Simulation summary

With RPBE, we obtain for an ordered alloy formed by replacing 1 out of every 16 Mo atoms with Y in Mo [Im-3m, no. 229] (Mo$_{15}$Y cell in Pm-3m, no net charge) an average lattice constant a (per host unit cell) of 3.208 Å.
With DFT-PBEsol, we obtain for an ordered alloy formed by replacing 1 out of every 16 W atoms with Ir in W [Im-3m, no. 229] (W$_{15}$Ir cell in Pm-3m, no net charge) an average lattice constant a (per host unit cell) of 3.148 Å.
With DFT (r2SCAN), we obtain for an ordered alloy with Ru on 1 of 16 Cu sites in Cu [Fm-3m] (neutral Cu15Ru cell of symmetry Im-3m) an average lattice constant a (per host unit cell) of 3.593 Å.
Calculations on an ordered alloy formed by replacing 1 out of every 8 Ga atoms with Si in GaN [P6$_{3}$mc, no. 186] (wurtzite phase, neutral Ga$_{7}$SiN$_{8}$ cell with P3m1 symmetry) with DFT (r2SCAN) yield an average lattice constant a (per host unit cell) of 3.177 Å and a mean c lattice constant per host cell of 5.195 Å.
Calculations on an ordered alloy formed by replacing 1 out of every 16 Ru atoms with Sb in Ru [P6$_{3}$/mmc, no. 194] (neutral Ru$_{15}$Sb supercell, space group P-6m2) with RPBE yield an average lattice constant a (per host unit cell) of 2.757 Å and a mean c lattice constant per host cell of 4.366 Å.
Calculations on an ordered alloy formed by replacing 1 out of every 8 Ti atoms with Zr in TiN [Fm-3m, no. 225] (neutral Ti7ZrN8 cell of symmetry Fm-3m) with DFT (r2SCAN) yield an average lattice constant a (per host unit cell) of 4.284 Å.